DFT (r2SCAN) gives Cu3TaSe3S (space group R3m) (absolute temperature 300 K) a lattice thermal conductivity κ_L of 5.1 W/m·K, an isotopically pure κ_ph of 5.2 W/m·K, a lattice thermal conductivity of a polycrystal with 100 nm grains of 2.6 W/m·K, a lattice thermal diffusivity (D_lat) of 2.9 mm²/s, an isochoric heat capacity Cv of 1.75 MJ/(m³ K) and an anharmonic phonon line width in % of frequency (heat-capacity-weighted average) of 1.9.